Simulation summary

compound, space group, system, functional, remark, result
Ba2PdAg3Ga4, P-4m2, -, MS0, -, average DOS within approximately ±0.4 eV of the Fermi level 0.544 states/eV per atom
Nb, -, "Pd on a lattice site, substituted fraction x = 1/32", GGA-PBEsol, -, average DOS within approximately ±0.4 eV of the Fermi level 1.303 states/eV per atom
ScFeSi, "P4/nmm, #129", "neutral Sc self-interstitial, 24-atom supercell", GGA-PBEsol, -, average DOS within approximately ±0.4 eV of the Fermi level 0.824 states/eV per atom
KNa2CrO4, "I-42m, #121", "Ba replacing K, substituted fraction x = 1/4", AM05, -, average DOS within approximately ±0.4 eV of the Fermi level 0.329 states/eV per atom; spin polarization around the Fermi energy 99.50 %; total spin magnetic moment of the cell 4.999 μB; largest local magnetic moment (spin contribution) 1.129 μB
WTi3C4, "I4/mmm, #139", "vanadium replacing W, substituted fraction x = 1/4", r²SCAN, -, average DOS within approximately ±0.4 eV of the Fermi level 0.293 states/eV per atom
Ru7Ni3, "P-6m2, #187", -, HSE, doubtful: the cell isn't fully relaxed, average DOS within approximately ±0.4 eV of the Fermi level 0.578 states/eV per atom; spin polarization around the Fermi energy -8.63 %; largest local magnetic moment (spin contribution) 0.954 μB
YTaN2, "Pnma, #62", "La replacing Y, substituted fraction x = 1/8", HSE, -, average DOS within approximately ±0.4 eV of the Fermi level 0.121 states/eV per atom
ordered Mg2IrGe0.5Si0.5, "P-6m2, #187", "Sb replacing Ge, substituted fraction x = 1/4", r²SCAN+SOC, -, average DOS within approximately ±0.4 eV of the Fermi level 0.249 states/eV per atom
BaRh3Ge2, P6/mmm, -, HSE, doubtful, average DOS within approximately ±0.4 eV of the Fermi level 0.282 states/eV per atom
RbPdCuF5, Imma, "neutral Pd vacancy, 32-atom cell", r²SCAN, -, average DOS within approximately ±0.4 eV of the Fermi level 0.172 states/eV per atom; spin polarization around the Fermi energy -47.13 %; total spin magnetic moment of the cell 2.002 μB; largest local magnetic moment (spin contribution) 0.884 μB
Pt2Ni2Cu2Al9, P-3m1, -, GAM, -, average DOS within approximately ±0.4 eV of the Fermi level 0.238 states/eV per atom
LaHf2Ir2, "I4/mmm, #139", "Pt replacing Ir, 25% Pt-doped", WC, -, average DOS within approximately ±0.4 eV of the Fermi level 0.771 states/eV per atom